Computed values

compound	space group	theory	⟨d⟩ from the Sr site to its 8 NNs [angstrom]
Cu2FeSr3O6	C2/m	DFT-PBEsol	2.595